At the r²SCAN-D4//ωB97X-D3(BJ) level, the gas-phase dissociative electron attachment e⁻ + CuCl(vtms) → Cu(vtms)⁻ (as loosely held pieces) + Cl (vtms: vinyltrimethylsilane) (remark: not checked against measurements) shows a thermochemical threshold energy at 0 K of 4.46 eV.
At the CCSD(T)//ωB97X-D3(BJ) level, dissociative electron capture by gaseous CHBrI to give CHBr + I⁻ (remark: not checked against measurements; a ground state's spin is unsure; spin-contaminated) shows a thermochemical threshold energy at 0 K of -0.58 eV.